Computed values

The recoil ejection of GeCl from the surface of Ge(100)-(2×1):Cl with one Cl per dimer Ge atom (GeCl fragment recoiling as a whole at 10.4 eV, direction 50° from the outward surface normal with azimuth drawn at random among open ones, held by 3 Ge-Ge bonds, Ge 2.03 Å down from the highest atom, 1.28 nm² cell, 0 K, one trajectory) was studied in r²SCAN molecular dynamics, where its magnetic moment within the GeCl's atomic spheres (at 19.91 fs) equals 0.00 μB, its magnetic moment within the GeCl's atomic spheres (at 40.08 fs) equals 0.22 μB, its magnetic moment within the GeCl's atomic spheres (at 61.48 fs) equals 0.16 μB, its magnetic moment within the GeCl's atomic spheres (at 84.84 fs) equals 0.10 μB, its magnetic moment within the GeCl's atomic spheres (at 106.15 fs) equals 0.01 μB and its magnetic moment within the GeCl's atomic spheres (at 126.77 fs) equals 0.00 μB.